β-Si3N4(0001) with 6.0 NH2 and 6.0 NH per nm², etch step (*N)2(*NH)Si(NH2) + COF2(g) → (*N)2(*NH)SiF + NH2(COF)(g) (COF2 replacing NH2), 1.50 nm² cell by RPBE//r2SCAN+rVV10 (remark: r2SCAN+rVV10 missed its lab check on barriers; a barrierless path may exist) → intrinsic activation energy (relative to the adsorbed reactant) 0.73 eV, transition state energy with respect to the separated reactants 0.83 eV, reverse barrier height referenced to the adsorbed products 2.68 eV, overall activation barrier including product desorption (maximum energy increase from any state to a subsequent one) 0.83 eV
Si0.5Ge0.5(100)-(2×1), with one H on each dimer atom, etch step (*Ge)2(*SiH)GeH + HF(g) → (*Ge)2GeHF + *SiH2 (HF breaking the Ge-Si dimer bond), 1.22 nm² cell by RPBE//r2SCAN+rVV10 (remark: r2SCAN+rVV10 missed its lab check on barriers; one random arrangement of the alloy) → intrinsic activation energy (relative to the adsorbed reactant) 1.45 eV, transition state energy with respect to the separated reactants 1.49 eV, activation energy of the reverse reaction 1.61 eV, largest cumulative energy rise between any state and a later one on the reaction pathway 1.49 eV